DFT results

Ga2InAsSb2 (P3m1), (0001) biaxial strain, ε = -2.4% by HSE06 → theoretical Eg 0.00 eV
Al4Ag (R-3m) by HSE06 → theoretical Eg 0.00 eV
AgYBaTe3 (Cmcm) by TASK → theoretical Eg 1.74 eV
SnSiO4 (I-4), -2.4% uniaxial strain along [100] by HSE06 → theoretical Eg 5.23 eV
ZnY3Mg3Si2 (P-62m) by r²SCAN → theoretical Eg 0.00 eV
LiAgO (Cmmm) by HISS (remark: doubtful) → theoretical Eg 0.77 eV
Pd2Ca3 (Immm) by HISS (remark: doubtful: it relaxed to a cell whose proportions differ from the given one's by over 8%) → theoretical Eg 0.00 eV
VZr2Si2 (P4/mbm), in the Nb2VSi2 lattice by MS-PBEl → theoretical Eg 0.00 eV
CsGeSbI6 (P312) by HSE06 → theoretical Eg 3.04 eV
YLaSbTe (R3m) by MS1 → theoretical Eg 0.00 eV
InGaO3 (R3c), -0.75% biaxial strain in the (0001) plane by PBE0 → theoretical Eg 4.23 eV; vs lab value: unstrained InGaO3 (β-Ga2O3 type, C2/m): band gap = 3.3 eV (approximate)
IrTi2Si5 (C222) by HSE06 → theoretical Eg 0.00 eV
CdZnMgO3 (P1) by HSE06 → theoretical Eg 2.50 eV
Ag2BaSb4 (Fddd) by LDA → theoretical Eg 0.00 eV
CuPt2Nb (Pmmm), in the WPt2Cu lattice by HSE06 → theoretical Eg 0.00 eV
PbSnNi2O6 (R3) by HSE06 → theoretical Eg 2.08 eV